With r²SCAN, we obtain for an O atom (bonded to 1 Ga and 3 Zn; 3.13 Å from the defect) at an O vacancy holding one H (charge -1; as H on metal; the missing O was bonded to 1 Ga and 3 Zn; nearest metals Ga at 1.8 Å, Zn at 1.9 Å, Zn at 2.2 Å, Zn at 2.6 Å and Zn at 3.3 Å) in a-In–Ga–Zn–O with cation ratio In:Ga:Zn = 1:3:6 (remark: such values missed their lab check; a learned potential made the glass; metals trap two of the electrons, and in HSE06 such forms are almost never as stable as charge +1) a ¹⁷O QCC (C_Q) of 3.53 MHz and an electric field gradient asymmetry parameter of 0.41. Calculations on a short-circuited Mo(110)/wurtzite AlN(0001)/Mo(110) capacitor (10 cation layers, mismatch taken up by straining the bcc Mo, abrupt interfaces, no domain walls) with r2SCAN+rVV10 (remark: not checked against measurements) yield an E_z in the film (+z along the out-of-plane polarization) of 2.9 MV/cm. Calculations on As on Ga's site near the interface of Al2O3 on As-terminated In0.5Ga0.5As(001) (2.2 Å into the In0.5Ga0.5As from interface 2, the lower As-terminated (001) face of In0.5Ga0.5As against Al2O3, at a site bonded to 4 As) with HSE (remark: one site in one model; shallow levels aren't counted; includes a wider rearrangement of the stack) yield a charge state with minimum formation energy at the In0.5Ga0.5As VBM of 2 e and a stable defect charge state at E_F = E_C of In0.5Ga0.5As of 0.00 e. With a collision-limit estimate on r2SCAN-D4//PBE0-D3(BJ), we obtain for the gas-phase reaction SnF3 → SnF2 + F (remark: not checked against measurements) a maximum possible log10 k∞ at 200 °C, k∞ in s⁻¹ of -13.9, a maximum possible log10 k∞ at 300 °C, k∞ in s⁻¹ of -8.6 and a maximum possible log10 k∞ at 400 °C, k∞ in s⁻¹ of -4.9. Calculations on the point defect Vac_In in GaInO4Zn [P2/m] (Ga and Zn ordered in rows, charge 0, spin 1/2, on the In site with 6 O at a mean 2.19 Å, about C1 symmetry, nucleus: In with 6 O at 2.08 to 2.39 Å, 3.13 Å from the atom with the most spin) with PBEsol on HSE06 geometries (remark: the state is in doubt; the isotropic part lacks core polarization) yield an indium-115 isotropic HFC constant of -26.4 MHz and a b(¹¹⁵In) (A∥ = a + 2b) of -0.38 MHz. Calculations on SiCl2N(CH3)2* dissociation into N(CH3)2* and SiCl2* on the Ni/Si-terminated NiSi(111) surface with rev-vdW-DF2 yield a breaking N-Si bond distance at the TS of 2.80 Å, a modulus of the imaginary harmonic frequency of the transition structure on a rigid slab of 171 cm⁻¹, a q_ads(TS), net Bader charge of -0.52 e and a ΔZPE‡ (forward) of -0.06 eV. With HSE, we obtain for the (H_i + Vac_Ga) complex in GaN (most stable configuration of each charge state) (remark: the spin is unsure; not checked against measurements) a formation energy change ΔE_form of the defect in charge state 0 for a -1.5% hydrostatic change in cell volume of 52 meV, a formation energy change ΔE_form of the defect in charge state 0 for a +1.5% hydrostatic change in cell volume of -68 meV, a change in defect formation energy at -2% biaxial strain in the (001) plane for charge state 0 of 64 meV, a change in defect formation energy at +2% biaxial strain in the (001) plane for charge state 0 of -182 meV, an E_form(ε = -1%) − E_form(ε = 0), uniaxial σ ∥ [100], q = 0, lowest-energy orientation of 9 meV and an E_form(ε = +1%) − E_form(ε = 0), uniaxial σ ∥ [100], q = 0, lowest-energy orientation of -30 meV. Calculations on an O vacancy near the interface of SiO2 on Si0.75Ge0.25(001) strained to Si (0.9 Å into the Si0.75Ge0.25 from interface 1, total charge +1, reaction: Si-H-Si → Si-Si + H on a nearby anion) with r2SCAN + harmonic transition-state theory (remark: one path at one site in one model; only H's modes are counted; no tunnelling; not checked against measurements) yield a hydrogen-to-deuterium isotope effect on the forward reaction rate at 125 °C of 1.7, a hydrogen-to-deuterium isotope effect on the forward reaction rate at 400 °C of 1.5, a kinetic isotope effect on the reverse rate constant, k_H/k_D, at 125 °C of 5.5 and a kinetic isotope effect on the reverse rate constant, k_H/k_D, at 400 °C of 2.8. Calculations on SiH4* → SiH3* + H* on Rh(111) precovered with 9.9 Si/nm² (surface cell area 1.01 nm²) with optB88-vdW//rev-vdW-DF2 (remark: the same calculation in rev-vdW-DF2 missed its lab check on clean surfaces' barriers) yield an activation energy from the adsorbed reactant of 0.41 eV, an activation barrier for the back reaction starting from separately adsorbed products of 1.37 eV and a TS energy vs. gas-phase reactant of 0.13 eV. Calculations on the gas-phase dissociation InCl3(thf)⁺ → InCl3 + THF⁺ (thf: tetrahydrofuran) with ωB97M-V//ωB97X-D3(BJ) (remark: not checked against measurements) yield a ΔE of dissociation at 0 K of 0.46 eV. Calculations on tetragonal P42/nmc ZrO2 with Gd substituting 12.5% of the cation sites and charge-compensating vacancies on 3.12% of the O sites (epitaxial constraint: polar phase (111), biaxial strain 0%, orientation of lowest energy for this phase, 1 SQS, Zr28Gd4O62) with r²SCAN (remark: not checked against measurements; the tetragonal cell is distorted, and is tetragonal only on average) yield a mean optical dielectric constant of 4.93. Calculations on a pair of neutral Nb and Pd atoms in vacuum (pair energy minus the sum of the isolated-atom energies, lowest state found) with scalar-relativistic ωB97M-V (remark: not checked against measurements) yield an interatomic potential at 2.2 Å of -1.661 eV.